compound	symmetry	system	theory	remark	result
As₂Ca₃Li₂Mg₃NaSbTe₃	P31m	-	MPB, on r2SCAN with the gap of HSE06	-	minimum pitch between two waveguides at 532 nm 453 nm
Hg₂Pb₂RaTh	P6̄m2	-	r2SCAN meta-GGA	-	mean atomic volume 33.0 Å3/atom
AcGaO3	R-3c	-	r2SCANh	-	magnetization M 0.00 μB per atom
Pr₂Sn₄Zn	Pnma	-	r2SCAN meta-GGA	-	mean atomic volume 26.6 Å3/atom
Dy6SbO12	R-3	-	r2SCAN meta-GGA	4f moments left out	maximum atomic magnetic moment μ_max 0.40 μB
F₄OW	I4	(310) surface	r2SCAN meta-GGA	-	specific surface energy 0.06 J m-2
FeIrSb₅Te	C2/m	-	r2SCAN meta-GGA	-	ΔHf -0.20 eV atom⁻¹
BaMgS₄Si	Ama2	-	r2SCAN meta-GGA	-	B0 36 GPa
Cu₂Gd₂O₁₀Sm₂Ti	P2₁	-	r2SCAN+U	4f moments left out	maximum atomic magnetic moment μ_max 6.83 μB; μ0M 0.00 T; energy change from FM to the most stable non-FM ordering -73.2 meV per magnetic atom
Au₂CuTaTe₄	P4̄2m	carriers: holes	PBEsol, with the gap widened to HSE06's	-	electronic part of the relative permittivity after widening the bandgap to that of HSE06 9.3; ε_static (Eg widened to the HSE06 value) 10.1
ordered Sb₂Te₀.₅Se₂.₅	P2₁/m	-	r2SCAN+rVV10	-	density ρ 5.81 g cm⁻³; energy relative to the most stable decomposition products 14 meV/atom; cohesive energy Ec 2.97 eV atom⁻¹
LiGaTi2O6	R3	-	r2SCANh	-	ε∞ 4.63; lowest optical phonon frequency at Γ 217 cm⁻¹; highest optical phonon frequency for q → 0 including the nonanalytic term 835 cm⁻¹
PtSiZn₂	I4₁/amd	-	r2SCANh	-	magnetization M 0.00 μB per atom
Zn4As8O7	P3	carriers: electrons	HSE06 with spin-orbit coupling where it matters, over all directions	-	effective mass of electrons 0.35 m_e
BaLaSe₂	R3̄m	spin-orbit: if heavy	r2SCAN meta-GGA	-	electrical resistivity due to phonon scattering at 300 K in the direction of highest conductivity (r²SCAN plus any spin-orbit coupling correction) 26.95 uOhm cm; r2SCAN electrical resistivity anisotropy ratio (max/min, including any SOC correction) 1.05; phonon-limited resistivity at 77 K from the Ziman formula (r2SCAN, including any spin-orbit correction) 5.40 uOhm cm; phonon-limited TCR at 300 K (r2SCAN, including any SOC correction) 0.347 % per K; Drude relaxation time at 300 K (r2SCAN, with any spin-orbit correction) 11.9 fs; ωp (r2SCAN + SOC correction, if any) 3.84 eV
AgAl₃Cs₂Te₆	C2/c	-	r2SCAN meta-GGA	-	mean atomic volume 37.3 Å3/atom